hafnium dioxide (HfO2) (Pca2_1), substitutional Sc impurity at the Hf site, charge +1, spin 1, about C1 symmetry, nucleus: O with 3 Hf at 2.06 to 2.16 Å, 2.67 Å from the atom with the most spin by r2SCAN on HSE06 geometries (remark: a lower, rearranged state exists; the electron may be partly the host's own) -> quadrupole coupling eQVzz/h of ¹⁷O 0.83 MHz, net spin on the atom (in its Voronoi cell) 0.064 electrons